DFT results

r2SCAN+U gives Ba2MgCoV2F14 (C2/c, No. 15) a phonon mean free path at 50% cumulative lattice thermal conductivity at 300 K (BTE, r2SCAN+U) of 4.5 nm and a 4-phonon to total scattering rate ratio τ_4ph⁻¹/τ_tot⁻¹ for heat-carrying modes (phonon BTE, r2SCAN+U, 300 K) of 15.2 %.

r2SCAN+U predicts that Ca2TaMoO6 (P2_1/m, No. 11) has a phonon mean free path at 50% cumulative lattice thermal conductivity at 300 K (BTE, r2SCAN+U) of 29.8 nm and a 4-phonon to total scattering rate ratio τ_4ph⁻¹/τ_tot⁻¹ for heat-carrying modes (phonon BTE, r2SCAN+U, 300 K) of 8.5 %.

r2SCAN+U predicts that Ca2CoTeO6 (P21/c) has a phonon mean free path at 50% cumulative lattice thermal conductivity at 300 K (BTE, r2SCAN+U) of 24.8 nm and a 4-phonon to total scattering rate ratio τ_4ph⁻¹/τ_tot⁻¹ for heat-carrying modes (phonon BTE, r2SCAN+U, 300 K) of 8.9 %.

r2SCAN+U gives Li2Cr(CO3)(PO4) (P2_1, No. 4) a phonon mean free path at 50% cumulative lattice thermal conductivity at 300 K (BTE, r2SCAN+U) of 20.8 nm and a 4-phonon to total scattering rate ratio τ_4ph⁻¹/τ_tot⁻¹ for heat-carrying modes (phonon BTE, r2SCAN+U, 300 K) of 16.2 %.